At the r2SCAN ΔSCF level, a metal with a share of the trapped electrons at an O vacancy (charge 0) in a-InGaZnO (In:Ga:Zn = 3:1:2) (remark: not checked against measurements; a learned potential made the glass; some sites may ionize in a larger cell; some sites include a lasting rearrangement of the glass) shows a core-level In 3d binding-energy shift (relative to its element's mean in the defect-free film, mean over 31 sites where that is In) of -0.34 eV, a core-level In 3d binding-energy shift (relative to its element's mean in the defect-free film, lowest of 31 sites where that is In) of -0.76 eV, a core-level In 3d binding-energy shift (relative to its element's mean in the defect-free film, highest of 31 sites where that is In) of 0.03 eV, a scatter (1σ) of the core-level In 3d binding-energy shift (over 31 sites where that is In) of 0.21 eV, a core-level In 3d binding-energy shift (relative to its element's mean in the defect-free film, mean over the 6 sites where it's bonded to 3 O) of -0.38 eV and a core-level In 3d binding-energy shift (relative to its element's mean in the defect-free film, mean over the 14 sites where it's bonded to 4 O) of -0.36 eV. At the LAK ΔSCF on r2SCAN geometries level, an In atom (with a share of the trapped electrons; neighbours O at 2.08, 2.15, 2.24, 2.41 and 2.48 Å; nearest metal Ga at 2.58 Å; 1.77 Å from the defect) at an O vacancy with one H 4.2 Å away (charge -1; as H on metal; the missing O was bonded to 1 In and 3 Zn; the metals nearest to the vacant site are Ga at 1.5 Å, In at 1.8 Å, Zn at 2.5 Å, Zn at 2.6 Å and Zn at 3.3 Å) in a-InGaZnO (In:Ga:Zn = 1:1:4) (remark: not checked against measurements; a learned potential made the glass; metals trap two of the electrons, and in HSE06 such forms are almost never as stable as charge +1; without the cell's charged background, about 0.2 eV higher per unit of positive charge) shows a core-level In 3d binding-energy shift (relative to its element's mean in the defect-free film) of -0.58 eV. According to r2SCAN ΔSCF, the Cd<sub>Ga</sub> defect in CuAu-type In<sub>0.5</sub>Ga<sub>0.5</sub>As (In and Ga in alternate (001) planes (the real alloy is mostly random), charge -1, atom: In with 4 As at 2.59 to 2.64 Å, 4.2 Å from the defect) (remark: such values missed their lab check, which had only other elements; one k-point can split like atoms by about 0.3 eV) has a core-level In 3d binding-energy shift (relative to the perfect crystal) of -0.25 eV, an initial-state part of the In 3d shift (relative to the perfect crystal) of -0.25 eV and a final-state (screening) part of the In 3d shift (relative to the perfect crystal) of 0.00 eV. According to HSE06 ΔSCF on r2SCAN geometries, the nearest metal to an H on metal at an O vacancy holding one H (charge -1; with two electrons trapped on metals) in amorphous In-Ga-Zn oxide (In:Ga:Zn = 2:1:3) (remark: not checked against measurements; a learned potential made the glass; without the cell's charged background, about 0.2 eV higher per unit of positive charge; most sites may ionize in a larger cell; some sites aren't minima in HSE06; some sites include a lasting rearrangement of the glass; most sites are probably less stable than at charge +1) has a core-level In 3d binding-energy shift (relative to its element's mean in the defect-free film, mean over the 3 sites where it's bonded to 4 O and 1 H) of -0.05 eV, a core-level In 3d binding-energy shift (relative to its element's mean in the defect-free film, mean over the 5 sites where it's bonded to 5 O and 1 H) of -0.24 eV, a core-level Zn 2p binding-energy shift (relative to its element's mean in the defect-free film, mean over 11 sites where that is Zn) of 0.19 eV, a core-level Zn 2p binding-energy shift (relative to its element's mean in the defect-free film, lowest of 11 sites where that is Zn) of -0.17 eV, a core-level Zn 2p binding-energy shift (relative to its element's mean in the defect-free film, highest of 11 sites where that is Zn) of 0.62 eV and a core-level Zn 2p binding-energy shift (relative to its element's mean in the defect-free film, mean over the 8 sites where it's bonded to 3 O and 1 H) of 0.29 eV. According to r2SCAN ΔSCF, an In atom (with a share of the trapped electrons; neighbours O at 2.25, 2.30, 2.31, 2.34 and 2.44 Å; nearest metal In at 3.09 Å; 3.0 Å from the defect) at interstitial H (charge -1; as a hydroxyl; nearest metals Ga at 2.5 Å, In at 2.7 Å, In at 2.9 Å, In at 2.9 Å and In at 3.0 Å) in a-InGaZnO (In:Ga:Zn = 3:2:1) (remark: not checked against measurements; a learned potential made the glass; it may ionize in a larger cell; metals trap two of the electrons, and in HSE06 such forms are almost never as stable as charge +1; includes a lasting rearrangement of the glass; without the cell's charged background, about 0.2 eV higher per unit of positive charge) has a core-level In 3d binding-energy shift (relative to its element's mean in the defect-free film) of -0.29 eV. At the LAK ΔSCF on r2SCAN geometries level, an In atom (with a share of the trapped electrons; neighbours O at 2.07, 2.25, 2.27 and 2.30 Å; nearest metal In at 2.75 Å; 1.87 Å from the defect) at an O vacancy with one H 2.5 Å away (charge -1; as H on metal; the missing O was bonded to 3 In; the metals nearest to the vacant site are In at 1.6 Å, In at 1.9 Å, In at 2.2 Å, Ga at 3.2 Å and In at 3.5 Å) in In-Ga-O in the amorphous phase (In:Ga at. ratio 1:1) (remark: not checked against measurements; a learned potential made the glass; metals trap two of the electrons, and in HSE06 such forms are almost never as stable as charge +1; without the cell's charged background, about 0.2 eV higher per unit of positive charge) shows a core-level In 3d binding-energy shift (relative to its element's mean in the defect-free film) of -0.07 eV. At the LAK ΔSCF on r2SCAN geometries level, an In atom (with a share of the trapped electrons; neighbours O at 2.14, 2.18 and 2.33 Å; nearest metal Zn at 2.70 Å; 1.86 Å from the defect) at an O vacancy holding one H (charge -1; as H on metal; the missing O was bonded to 1 In, 1 Ga and 1 Zn; nearest metals Zn at 1.7 Å, In at 1.9 Å, Ga at 2.3 Å, Ga at 2.6 Å and Ga at 3.1 Å) in InGaZnO<sub>4</sub> in the amorphous state (remark: not checked against measurements; a learned potential made the glass; it may ionize in a larger cell; metals trap two of the electrons, and in HSE06 such forms are almost never as stable as charge +1; without the cell's charged background, about 0.2 eV higher per unit of positive charge) shows a core-level In 3d binding-energy shift (relative to its element's mean in the defect-free film) of -0.80 eV. At the r2SCAN ΔSCF on HSE06 geometries level, an In atom (bonded to 5 O at 2.01 to 2.15 Å; 3.8 Å from the defect's centre; 4.8 Å into the amorphous InGaZnO4 from the interface) at interstitial O (charge 0; 3.2 Å into the amorphous InGaZnO4 from the interface) in a stack of all-amorphous SiO<sub>2</sub>-on-InGaZnO<sub>4</sub> stack (remark: atoms' shifts narrowly missed their lab check; one small model of the interface; includes a wider rearrangement of the stack) shows a core-level In 3d binding-energy shift (relative to the mean line inside the amorphous InGaZnO4 without the defect) of -0.14 eV. According to r2SCAN ΔSCF, an In atom (neighbours O at 2.12, 2.17, 2.17, 2.20 and 2.36 Å; H at 1.93 Å; nearest metal In at 3.16 Å; 1.93 Å from the defect) at an O vacancy holding two H (charge +2; as one H on metal and a hydroxyl; the missing O was bonded to 3 In and 1 Zn; nearest metals In at 2.1 Å, In at 2.2 Å, Zn at 2.7 Å, In at 2.7 Å and Zn at 2.9 Å) in a-InGaZnO (In:Ga:Zn = 3:1:1) (remark: not checked against measurements; a learned potential made the glass; without the cell's charged background, about 0.2 eV higher per unit of positive charge) has a core-level In 3d binding-energy shift (relative to its element's mean in the defect-free film) of 0.05 eV. At the HSE06 ΔSCF level, an In atom (bonded to 1 H at 1.92 Å and 5 O at 2.06 to 2.40 Å; bonded to the added H; 6.3 Å into the amorphous InGaZnO4 from the interface) at an O vacancy with added 2 H (charge +2; 6.8 Å into the amorphous InGaZnO4 from the interface) in a stack of all-amorphous Al<sub>2</sub>O<sub>3</sub>-on-InGaZnO<sub>4</sub> stack (remark: atoms' shifts narrowly missed their lab check; one small model of the interface; includes a wider rearrangement of the stack; atoms move off their sites) shows a core-level In 3d binding-energy shift (relative to the mean line inside the amorphous InGaZnO4 without the defect) of 0.90 eV. At the HSE06 ΔSCF on r2SCAN geometries level, an In atom (with a share of the trapped electrons; neighbours O at 2.11, 2.15, 2.17 and 2.32 Å; nearest metal Ga at 2.62 Å; 2.23 Å from the defect) at an O vacancy (charge 0; the missing O was bonded to 2 In and 2 Ga; nearest metals Ga at 1.0 Å, Ga at 2.2 Å, In at 2.2 Å, In at 2.8 Å and Ga at 3.2 Å) in In-Ga-O in the amorphous phase (In:Ga at. ratio 1:5) (remark: not checked against measurements; a learned potential made the glass) shows a core-level In 3d binding-energy shift (relative to its element's mean in the defect-free film) of -0.65 eV. According to HSE06 ΔSCF, an In atom (bonded to 5 O at 2.11 to 2.25 Å; 2.4 Å from the defect's centre; 0.1 Å into the amorphous In3GaZn2O8 from the interface) at an O vacancy (charge +2; 0.7 Å into the amorphous In3GaZn2O8 from the interface) in a stack of all-amorphous HfO<sub>2</sub>-on-In<sub>3</sub>GaZn<sub>2</sub>O<sub>8</sub> stack (remark: atoms' shifts narrowly missed their lab check; one small model of the interface; not converged with the cell's size) has a core-level In 3d binding-energy shift (relative to the mean line inside the amorphous In3GaZn2O8 without the defect) of 1.09 eV. According to HSE06 ΔSCF on r2SCAN geometries, an In atom (with a share of the trapped electrons; neighbours O at 2.07, 2.19, 2.24 and 2.32 Å; nearest metal Ga at 2.61 Å; 3.93 Å from the defect) at interstitial H (charge -1; as a hydroxyl; nearest metals Ga at 2.3 Å, Ga at 2.4 Å, Ga at 2.6 Å, Ga at 2.7 Å and Ga at 2.8 Å) in a-InGaZnO (In:Ga:Zn = 1:4:1) (remark: not checked against measurements; a learned potential made the glass; metals trap two of the electrons, and in HSE06 such forms are almost never as stable as charge +1; includes a lasting rearrangement of the glass; without the cell's charged background, about 0.2 eV higher per unit of positive charge) has a core-level In 3d binding-energy shift (relative to its element's mean in the defect-free film) of -0.63 eV. According to HSE06 ΔSCF on r2SCAN geometries, an In atom (neighbours O at 2.08, 2.08, 2.12, 2.13 and 2.34 Å; nearest metal In at 2.94 Å; 2.32 Å from the defect) at an O vacancy (charge +2; the missing O was bonded to 3 In; nearest metals In at 2.3 Å, In at 2.4 Å, In at 2.8 Å, In at 3.6 Å and In at 3.6 Å) in amorphous In-Ga-Zn oxide (In:Ga:Zn = 4:1:1) (remark: not checked against measurements; a learned potential made the glass; includes a lasting rearrangement of the glass; without the cell's charged background, about 0.2 eV higher per unit of positive charge) has a core-level In 3d binding-energy shift (relative to its element's mean in the defect-free film) of 0.63 eV. According to LAK ΔSCF on r2SCAN geometries, an In atom (with a share of the trapped electrons; neighbours O at 2.14, 2.15, 2.18 and 2.39 Å; nearest metal In at 2.98 Å; 2.41 Å from the defect) at interstitial H (charge -1; as a hydroxyl; nearest metals In at 2.4 Å, In at 2.5 Å, Zn at 2.6 Å, In at 2.7 Å and In at 2.8 Å) in In-Zn-O in the amorphous phase (In:Zn at. ratio 2:1) (remark: not checked against measurements; a learned potential made the glass; it may ionize in a larger cell; metals trap two of the electrons, and in HSE06 such forms are almost never as stable as charge +1; includes a lasting rearrangement of the glass; without the cell's charged background, about 0.2 eV higher per unit of positive charge) has a core-level In 3d binding-energy shift (relative to its element's mean in the defect-free film) of -0.28 eV. At the HSE06 ΔSCF on r2SCAN geometries level, a metal with a share of the trapped electrons at an O vacancy (charge 0) in In<sub>2</sub>O<sub>3</sub> in the amorphous state (remark: not checked against measurements; a learned potential made the glass; most sites may ionize in a larger cell; some sites aren't minima in HSE06; some sites include a lasting rearrangement of the glass) shows a core-level In 3d binding-energy shift (relative to its element's mean in the defect-free film, mean over 37 sites where that is In) of -0.34 eV, a core-level In 3d binding-energy shift (relative to its element's mean in the defect-free film, lowest of 37 sites where that is In) of -0.98 eV, a core-level In 3d binding-energy shift (relative to its element's mean in the defect-free film, highest of 37 sites where that is In) of 0.18 eV, a scatter (1σ) of the core-level In 3d binding-energy shift (over 37 sites where that is In) of 0.22 eV, a core-level In 3d binding-energy shift (relative to its element's mean in the defect-free film, mean over the 5 sites where it's bonded to 3 O) of -0.47 eV and a core-level In 3d binding-energy shift (relative to its element's mean in the defect-free film, mean over the 21 sites where it's bonded to 4 O) of -0.32 eV.